First-principles data

Compound  Symmetry  Functional  Density [g cm⁻³]  ΔE vs. competing phases [meV per atom]  E$_{coh}$ [eV per atom]
thortveitite-type cadmium pyroarsenate  C2/m, No. 12  r2SCAN  5.34  7  3.94
thallium silver telluride (TlAgTe)  Pnma, No. 62  r2SCAN+rVV10  8.76  -12  2.90